- Ba₂Ca₄AlPb intermetallic (space group P-1): PET-OMat-S (machine-learned potential) volume per atom 40 Å^3/atom
- 6H-perovskite Ru₂Ba₃NaO₉: optB86b-vdW (remark: not the ground state) largest single-site spin moment (m_max) 1.515 μ_B
- Pd₂Ni₂GeTi (space group P4mm): LDA (remark: doubtful: the average over energy may be far from the value at the Fermi level itself, and can even change the other way) N(E) within ~0.4 eV of EF 0.551 states/eV per atom
- hafnium tantalum niobium boride HfTaNb₄B₈ (space group C2/m): SCAN N(E) within ~0.4 eV of EF 0.239 states/eV per atom
- Mg4PdAg2Si (space group C2/m): r²SCAN N(E) within ~0.4 eV of EF 0.275 states/eV per atom
- scandium nitride Sc₈N₅ (space group R-3m), neutral Sc vacancy (VSc) (site 1 of 4), supercell of 52 atoms: r2SCAN+rVV10 N(E) within ~0.4 eV of EF 0.455 states/eV per atom
- CuO₂Br (11-20) surface (space group R-3m), t_film = 9.4 Å: HSE06 calculated band gap 0.0 eV
- Ag₂Cu₃NiSn₂ intermetallic (space group Pmm2), neutral Cu on the Sn site (CuSn) (site 1 of 2), supercell of 32 atoms: HSE06 N(E) within ~0.4 eV of EF 0.284 states/eV per atom
- Pd₂Te₃Se (space group P2₁), neutral Pd vacancy (VPd) (next to 1 Se and 5 Te), 24-site supercell, all Δμ = 0 relative to the elemental phases: rVV10 (remark: doubtful) E_form 0.9 eV
- hafnium cobalt platinum germanide Hf₃CoPt₂Ge₃ (space group Amm2): LDA N(E) within ~0.4 eV of EF 0.582 states/eV per atom
- Ti6Bi2P (space group P-62m), (10-10) surface, 6.3 Å film: HSE06 N(E) within ~0.2 eV of EF 0.696 states/eV per atom
- HfTiMoCu intermetallic (space group P4mm), (110) facet, t_film = 6.9 Å: PBEsol vacuum work function 4.4 eV
- CaBa₂B₂Se₃S₃ (space group P1): r²SCAN formation energy from the elements -1.5 eV per atom
- wolframite-type NbInO₄, In-site Cd (CdIn), 1/4 substitution: HSE06 (remark: doubtful: it includes the strain energy of another functional's geometry) energy of substitution 3.9 eV
- Zn₂MgSSe₂ (space group Imm2), Se-site As (AsSe) (next to 4 Zn), 1/10 substitution: r²SCAN total magnetization of the cell 1 μ_B, largest single-site spin moment (m_max) 0.278 μ_B
- ZrMoGe (space group Pnma), (100) surface, 10.5 Å film: PBEsol vacuum work function 3.2 eV